Crystal & Space group & System & Functional & Remark & ¹³⁹La isotropic hyperfine coupling constant [MHz] & Anisotropic ¹³⁹La hyperfine coupling constant b (A∥ = a + 2b) [MHz] \\
\hline
hexagonal La2O3 & P-3m1 & Sc on La's site, charge -1, spin 1/2, about Cs symmetry, nucleus: La with 7 O at 2.34 to 2.84 Å, with the most spin & PBEsol on HSE06 geometries & hardly checked against measurements for such a metal; the cell is far too small for this state; the orbital term is left out, and may be large; the isotropic part lacks core polarization & 16.4 & 5.23 \\